| compound | method | minimum Ca-N distance from the central atom to a ligand [angstrom] | maximum Ca-N distance between the central atom and its ligands [angstrom] | IAO atomic charge at the Ca centre [e] | QTAIM charge on the central Ca [e] | central atom–central atom distance [angstrom] |
|---|---|---|---|---|---|---|
| gaseous [Ca(NH2)2]2 | PBE0-D3(BJ) | 2.193 | 2.506 | 1.75 | 1.58 | 3.047 |